Task: estimate the LDA result for NbW$_2$MoS$_8$ in P$\bar{6}$m2 (remark: doubtful: it includes the strain energy of another functional's geometry).
Answer: formation energy from the elements -1.09 eV per atom